| formula | method | remark | thermochemical reaction threshold ΔE(0 K) [eV] |
|---|---|---|---|
| gas-phase DI process e⁻ + Fe(CO)(NO) → 2e⁻ + Fe(CO)⁺ + NO | PBE0-D3(BJ)//ωB97X-D3(BJ) | not checked against measurements | 9.02 |